We ran PBEsol ΔSCF on r²SCAN geometries on an O vacancy in monoclinic HfO₂ (P2₁/c) (charge +2, on the O site with 3 Hf at 2.04 to 2.14 Å, atom: Hf with 6 O at 2.02 to 2.19 Å, 2.3 Å from the defect) (remark: such values missed their lab check, which had only other elements; the frozen core may make Hf's shifts 10 to 20% too large) and found that its Hf 4f binding energy shift with respect to the pristine bulk is 0.60 eV.

We ran HSE06 ΔSCF on a Hf atom (bonded to 6 O at 2.01 to 2.81 Å; 2.0 Å from the defect's centre; 4.8 Å into the amorphous HfO2 from the interface) at an O vacancy (charge 0; 5.5 Å into the amorphous HfO2 from the interface) in a stack of amorphous HfO2 on amorphous SiO2 (remark: atoms' shifts narrowly missed their lab check; one small model of the interface; the frozen core made Hf's shifts 21% too large in test molecules) and found that its Hf 4f chemical shift from the average binding energy in the bulk-like region of the amorphous HfO₂ in the absence of the defect is -1.23 eV.

We ran r²SCAN ΔSCF on a Hf atom (bonded to 1 N at 1.99 Å and 5 O at 2.04 to 2.36 Å; bonded to the added N; 3.0 Å into the monoclinic HfO2(010) from the electrode's outer plane) at interstitial N (1.7 Å into the monoclinic HfO2(010) from the electrode's outer plane) in a stack of O-enriched TiN(001)/monoclinic HfO₂(010)/TiN(001) heterostructure (O excess of 3.7 nm⁻²) (remark: atoms' shifts narrowly missed their lab check; one small model of the interface; includes a wider rearrangement of the stack; the frozen core made Hf's shifts 21% too large in test molecules) and found that its Hf 4f core-level shift relative to the same atom in the defect-free structure is -1.05 eV.

We ran r²SCAN ΔSCF on HSE06 geometries on a Hf atom (bonded to 5 O at 2.03 to 2.31 Å; 2.1 Å from the defect's centre; 2.8 Å into the amorphous HfO2 from the interface) at an O vacancy (charge -1; spin moment 1 μB; 1.7 Å into the amorphous HfO2 from the interface) in a stack of HfO₂ on Al₂O₃ (both amorphous) (remark: atoms' shifts narrowly missed their lab check; one small model of the interface; the mean of any spin-split line; includes a wider rearrangement of the stack; the frozen core made Hf's shifts 21% too large in test molecules) and found that its Hf 4f chemical shift from the average binding energy in the bulk-like region of the amorphous HfO₂ in the absence of the defect is -1.18 eV.

We ran HSE06 ΔSCF on r²SCAN geometries on the complex formed by Al at the Zr position and an O vacancy in monoclinic ordered Hf₀.₅Zr₀.₅O₂ (Pc) (polar orthorhombic phase, Hf and Zr in alternate (001) planes, charge +1, on the O site with 2 Zr at 2.04 to 2.16 Å and 1 Hf at 2.13 Å, atom: Hf with 6 O at 2.01 to 2.15 Å, 2.3 Å from the defect) (remark: such values missed their lab check, which had only other elements; the frozen core may make Hf's shifts 10 to 20% too large) and found that its Hf 4f binding energy shift with respect to the pristine bulk is 0.28 eV.